Computed values

According to HSE06, MnPdSb4 in P2/m (spins 90° spiral) has a calculated band-gap energy of 0.00 eV.

According to HSE12s, cubic TiS2 in Fd-3m (+2.25% shear strain between [001] and [110]) has a calculated band-gap energy of 0.24 eV. When unstrained TiS2 (C6 (CdI2 type), P-3m1) is measured, the optical gap is 0.7 eV (298 K, near-stoichiometric, slightly Ti-rich).

According to r2SCAN, Ni3Au4 in I4/mmm (+2.4% uniaxial strain along [100]) has a calculated band-gap energy of 0.00 eV.

At the HSE06 level, CaAg2Se4 in I4_1/a (at 4 GPa) shows a calculated band-gap energy of 1.61 eV.